Q: What does r²SCAN give for normal spinel MgIn₂O₄ (remark: without LO-TO splitting)?
A: The highest zone-center phonon is 597 cm-1.

Q: What does r2SCAN, for the best-conducting or the mean polarisation give for BaPdGa (Pnma) (remark: above a zero of ε1 at 6.18 eV that is too damped to count)?
A: The energy of the lowest plasmon for the best-conducting or the mean polarisation is 10.14 eV.

Q: What does HSE06 give for SmMoO4Cl (C2/m)?
A: The volume is 18.2 Å³/atom.

Task: estimate the HSE06 with spin-orbit coupling where it matters, averaged at 300 K, over all directions result for AgMg₂GaS₄ (silver magnesium gallium sulfide) (I-42m) (carriers: holes).
Answer: mean hole mass in HSE06 2.77 mₑ

Task: estimate the r²SCAN result for TiOSe (P2₁3).
Answer: bulk modulus 141 GPa

Task: estimate the Meep, on r2SCAN result for MnN (F-43m) (gap: HSE06, wavelength: 193, period: 100, width: 30, height: 150).
Answer: wire-grid extinction ratio at 193 nm 23.2 dB and wire-grid transmittance at 193 nm 28 %

Q: What does Boltzmann equation in r2SCAN+D4 give for Sb2Te2S (R-3m)?
A: The share of the lattice thermal conductivity that is tunnelling between modes at 300 K by the Boltzmann equation in r2SCAN is 16.08 %, the mean lattice thermal conductivity at 300 K by the Boltzmann equation in r2SCAN is 1.42 W/(m K), the mean width of the phonons, as a share of their frequency, at 300 K by the Boltzmann equation in r2SCAN is 6.63 %, the lattice thermal conductivity in its worst direction at 300 K by the Boltzmann equation in r2SCAN is 0.53 W/(m K) and the ratio of the best direction's lattice thermal conductivity to the worst's at 300 K by the Boltzmann equation in r2SCAN is 3.55.

Q: What does r²SCAN give for LuAuO₂ (lutetium gold oxide) (P6₃/mmc)?
A: The bulk modulus is 134 GPa.

Q: What does GGA-PBEsol give for intermetallic BaHgSn (P6₃/mmc)?
A: The formation energy is -0.64 eV/atom.

Q: What does HSE06 give for Zn₃BeTe₄ (zinc beryllium telluride) (P-43m)?
A: The theoretical band gap is 2.78 eV.

Q: What does r²SCAN give for a (110)-oriented surface of AlTi₂O₅ (aluminum titanium oxide) (Cmcm)?
A: The surface energy is 0.92 J/m2.

Q: What does PBEsol against the same mixture relaxed again give for La₂ZnNiO₆ (lanthanum zinc nickel oxide) (R-3) (compare: mixture)?
A: The energy in PBEsol above the mixture of its competing phases is -33 meV per atom.